Computed values

PtAl2 (Fm-3m), dissolved Ir, rich limits set by the pure elements or spontaneous vacancies, ignoring other compounds | optB86b-vdW on r2SCAN geometries (remark: the same calculation in r2SCAN missed its lab check) | Pt-rich equilibrium activation enthalpy of diffusion via V_Al, with its most stable site as the zero of energy: 2.08 eV | Q (V_Al mechanism, equilibrium, Al-rich, from the most stable site): 7.27 eV
gas-phase ligand-exchange reaction PtCl2(CO)2 + GeH4 → PtHCl(CO)2 + GeH3Cl | transition-state theory with Eckart tunneling on ωB97M-V//ωB97X-D3(BJ) (remark: not checked against measurements) | log₁₀[k∞(100 °C)/(cm³ molec⁻¹ s⁻¹)]: -27.5 | log₁₀[k∞(200 °C)/(cm³ molec⁻¹ s⁻¹)]: -24.5 | log₁₀[k∞(300 °C)/(cm³ molec⁻¹ s⁻¹)]: -22.5 | log₁₀[k∞(400 °C)/(cm³ molec⁻¹ s⁻¹)]: -21.1
Si0.5Ge0.5(100)-(2×1), with one H on each dimer atom, F atom (bonded to Si of the surface) of reacted SF4 (split into F3S (on Ge) and F (on Si)), coverage 0.82 per nm² | PBEsol ΔSCF on r2SCAN+rVV10 geometries (remark: its lab check passed, but had no case like this; one random arrangement of the alloy; other products may be lower) | F 1s core-level binding energy (CLBE, from the surface's pre-adsorption vacuum level, aligned to one measured peak): 690.18 eV
lone Na adatom on an octahedrally coordinated (1T) PtS2 monolayer | transition-state theory on PBEsol with r2SCAN+rVV10's prefactor (remark: the same calculation in r2SCAN+rVV10 missed its lab check on barriers; only a scale, as the barrier is under 3 kT) | hopping rate per path in the easiest direction at 100 °C: 1.8e+11 s⁻¹ | hopping rate per path in the easiest direction at 250 °C: 3.7e+11 s⁻¹ | hopping rate per path in the easiest direction at 400 °C: 5.6e+11 s⁻¹
amorphous In-Zn oxide (In:Zn = 2:1), In atom (neighbours O at 2.09, 2.12, 2.14 and 2.19 Å; H at 2.35 Å; nearest metal Zn at 3.11 Å; 2.16 Å from the defect) at an O vacancy holding one H (charge 0; as H on metal; the missing O was bonded to 2 In and 1 Zn; nearest metals In at 2.1 Å, In at 2.2 Å, Zn at 2.8 Å, In at 3.5 Å and Zn at 3.7 Å) | HSE06 on r2SCAN geometries (remark: not checked against measurements; a learned potential made the glass; it may ionize in a larger cell; this method's Ga and In couplings were 30 to 70% too small in two measured radicals; the isotropic part lacks core polarization; this form is never the stable one in HSE06) | isotropic hyperfine constant A_iso of ¹¹⁵In: 178 MHz | A_min(¹¹⁵In) (hyperfine principal value of smallest magnitude): 171 MHz | ¹¹⁵In HFCC (intermediate-magnitude principal component): 172 MHz | principal value of A(¹¹⁵In) with the largest magnitude: 192 MHz
gas-phase dissociative ionization e⁻ + CuCp(CO) → Cu(CO) + Cp⁺ + 2 e⁻ | CCSD(T)//ωB97X-D3(BJ) (remark: not checked against measurements) | 0 K thermochemical limit for the reaction: 12.70 eV
tetragonal SrTiO3 (I4/mcm), Ir on Ti's site, net spin 2 μB at charge +1 and 1 μB at charge 0 | r²SCAN (remark: depends on the cell's size; may include a distortion of the host itself; this method missed its lab check) | charge-state transition level (+1/0) referenced to the VBM: 1.12 eV | charge-state transition level (+1/0) under the CBM: 1.18 eV
first transition state in the aqueous oxidation of the Si-Si bond of Si(OH)3-Si(SiH3)(GeH3)2 (a cluster model of SiGe) by HO2⁻, 3 further explicit waters, etchant at 1 mol/L, multistep oxidation; at this point: Si-O forms and H transfer | ωB97M-V/SMD//B3LYP-D4 | WBI(Si–Si_leaving): 0.83 | IAO partial charge of the central Si: 1.57 e | q_IAO(leaving Si): -0.18 e | Wiberg bond index of the forming Si–O bond: 0.24